Q: What does r²SCAN give for pyrochlore Tb<sub>2</sub>Sn<sub>2</sub>O<sub>7</sub>?
A: The volumetric mass density is 7.84 g/cm^3 and the formation energy with respect to competing phases is -82 meV per atom.

Task: estimate the r²SCAN result for MnCoAs (Pnma).
Answer: volumetric mass density 7.87 g/cm^3, formation energy with respect to competing phases 37 meV per atom, atomisation energy per atom 3.90 eV per atom and N(E<sub>F</sub>) 0.25 per eV per atom

Q: What does r²SCAN give for orthorhombic Sc<sub>2</sub>RhB<sub>6</sub> (No. 55)?
A: The volumetric mass density is 4.98 g/cm^3, the formation energy with respect to competing phases is -50 meV per atom, the atomisation energy per atom is 6.41 eV per atom and the N(E<sub>F</sub>) is 0.30 per eV per atom.

Q: What does r²SCAN give for hexagonal Gd<sub>6</sub>RuBi<sub>2</sub> (No. 189)?
A: The volumetric mass density is 9.42 g/cm^3, the formation energy with respect to competing phases is -24 meV per atom and the atomisation energy per atom is 4.54 eV per atom.

Q: What does r2SCAN+rVV10 give for orthorhombic TiGeO<sub>4</sub> (No. 65)?
A: The volumetric mass density is 5.19 g/cm^3, the formation energy with respect to competing phases is 12 meV per atom and the atomisation energy per atom is 6.00 eV per atom.

Task: estimate the r²SCAN result for ilmenite-type ZnGeO<sub>3</sub> (No. 148).
Answer: volumetric mass density 6.24 g/cm^3, formation energy with respect to competing phases 16 meV per atom and atomisation energy per atom 4.50 eV per atom

Task: estimate the r²SCAN result for monoclinic V<sub>3</sub>S<sub>4</sub> (No. 12).
Answer: volumetric mass density 4.01 g/cm^3, formation energy with respect to competing phases -33 meV per atom and atomisation energy per atom 4.99 eV per atom

Task: estimate the r²SCAN result for spinel CoCr<sub>2</sub>O<sub>4</sub> (No. 227).
Answer: volumetric mass density 5.24 g/cm^3, formation energy with respect to competing phases -42 meV per atom and atomisation energy per atom 5.42 eV per atom
In the lab, it shows a density of 5.24 g/cm³ (spinel, X-ray density).